{"formula": "diffusive transport of silicon along the Σ3[1-10](112) symmetric tilt GB in rhodium (fcc)", "xc": "RPBE", "remark": "the same calculation in r2SCAN missed its lab check", "solute segregation energy from the preferred site in bulk rhodium (negative for binding) [eV]": -0.40}